Calculated properties

With HSE06 hybrid DFT, we obtain for RbNa2CoV2O8 [P-3m1] a theoretical E_g^dir of 4.04 eV and a theoretical SOC-corrected band gap of 3.93 eV.
Calculations on BaThFe₆Ir₂Sb₂₄ [R-3] (temperature: 300) with r2SCAN meta-GGA yield a four-phonon contribution to the total scattering rate of heat-carrying phonons at 300 K (BTE, r2SCAN) of 9.0 %, a thermal-conductivity-weighted median phonon mean free path at 300 K from r2SCAN BTE calculations of 25.0 nm, a κ_L along a at 300 K (BTE, r2SCAN) of 2.28 W m⁻¹ K⁻¹ and a b-axis lattice thermal conductivity at 300 K from the Boltzmann transport equation with r2SCAN of 2.28 W m⁻¹ K⁻¹.